With r²SCAN+rVV10, we obtain for defect chalcopyrite Al2CdTe4 [I-4] a mean Bader basin volume (Cd) of 23.9 Å³, a mean Bader basin volume (Al) of 8.6 Å³ and a mean Bader basin volume (Te) of 46.2 Å³.
With r²SCAN+U, we obtain for monoclinic Mg3O4V [P2/c] a field gradient Vzz (V) of 0.40 ×10²¹ V/m², a field gradient's asymmetry (V) of 0.07, a quadrupole coupling size (V) of 0.497 MHz and a highest NQR line (V) of 0.106 MHz.